DFT results

GGA-PBEsol run on MgCd₂Zn₃Se₆ in Cm finished: formation energy = -0.7 eV/atom
PET-MAD-S 1.6+D3(BJ) (machine-learned potential) run on CsHg₂TlTe₄ in I222 finished: formation energy = -0.4 eV/atom